Simulation summary

formula & symmetry & case & functional & remark & result \\
\hline
PbSnHg2As4 & I-42m, #121 & - & SevenNet-0 (machine-learned potential) & - & lowest optical phonon at the zone centre (negative if imaginary) 16.96 cm⁻¹ \\
Ga5In2N4As3 & Cm, #8 & - & DFT-PBEsol & - & lowest optical phonon at the zone centre (negative if imaginary) 53.63 cm⁻¹ \\
HfSc2N & Immm, #71 & under biaxial strain of +2.4% in the (001) plane & PET-OMat-S (machine-learned potential) & - & lowest optical phonon at the zone centre (negative if imaginary) 139.8 cm⁻¹ \\
CdSc2InN & P4/mmm & - & MACE-MPA-0 (machine-learned potential) & - & lowest optical phonon at the zone centre (negative if imaginary) 81.77 cm⁻¹ \\
Pt2KCs3H4 & P-4m2, #115 & - & r2SCAN+D3(BJ)-ATM & - & lowest optical phonon at the zone centre (negative if imaginary) 17.37 cm⁻¹; mean electronic relative permittivity 3.405; long-wavelength refractive index (mean over directions) 1.845 \\
Ge3Si7 & Imm2, #44 & - & GFN1-xTB (tight binding) & - & lowest optical phonon at the zone centre (negative if imaginary) 68.65 cm⁻¹ \\
Ge2InSbSe5 & R3m, #160 & - & rVV10 & doubtful: differences from other cells or methods may come from unequal k-meshes, smearings or other settings & lowest optical phonon at the zone centre (negative if imaginary) 19.18 cm⁻¹ \\
SnMgSSe & P-4m2 & - & PET-OMAD-S (machine-learned potential) & - & lowest optical phonon at the zone centre (negative if imaginary) -64.92 cm⁻¹ \\
ZnBr3 & C2, #5 & in the CdBr3 lattice & WC & - & lowest optical phonon at the zone centre (negative if imaginary) 25.12 cm⁻¹ \\
LiO (lithium peroxide) & P4_2/mnm, #136 & at 6 GPa & DFT-PBEsol & doubtful: two programs disagree under PBEsol & lowest optical phonon at the zone centre (negative if imaginary) 24.35 cm⁻¹ \\
Mn2LuSb2 & P-3m1, #164 & - & MACE-MPA-0 (machine-learned potential) & - & lowest optical phonon at the zone centre (negative if imaginary) 65.60 cm⁻¹ \\
ZnPS3 & C2/m, #12 & - & rVV10 & - & lowest optical phonon at the zone centre (negative if imaginary) 38.15 cm⁻¹ \\